Simulation summary

According to r²SCAN+U, Na3MgCo2O6 (C2) has an asymptotic Curie temperature of -36 K.

At the r²SCAN+U level, Sr3CuMnO6 (C2/c) shows an asymptotic Curie temperature of -25 K.

According to r²SCAN+rVV10, C24H34CoN2O10 (P-1) has an asymptotic Curie temperature of -0.16 K.

At the r²SCAN level, Y5Sc4Ga4 (I4/m) shows an asymptotic Curie temperature of 3.5 K.